Simulation summary

crystal, space group, case, theory, remark, result
TiPbSe2Te2, -, sheet, rVV10, doubtful, work function 5.35 eV
MnPt5Ni6, P4/mmm, +1% biaxial strain in the (001) plane, r²SCAN, -, strain normal to the (001) plane -1.518 %